| crystal | symmetry | theory | enthalpy of formation [eV atom⁻¹] |
|---|---|---|---|
| Ga3Al2PAs4 | R3m | PET-MAD-S 1.6 (machine-learned potential) | -0.5 |
| Ca2Pd2Mg | Immm | r²SCAN | -0.7 |